Compound & Symmetry & Method & Result \\
\hline
In$_3$AlAs$_4$ & P$\bar{4}$3m, cubic & r2SCAN+rVV10 & phonon cutoff frequency 347 1/cm; maximum ω$_{LO}$(Γ) 344 1/cm; average phonon frequency ⟨ω⟩ 169 1/cm; Debye temperature from the first moment of the phonon density of states 325 K; widest phononic band gap 86 1/cm; ZPE 31.5 meV atom⁻¹ \\
RhSi$_3$P$_2$ & P1, triclinic & r²SCAN & strongest IR peak position 476 1/cm; intensity of the strongest infrared line 212 km/mol; total IR intensity 1784 km/mol; highest infrared-active longitudinal optical mode frequency 533 1/cm \\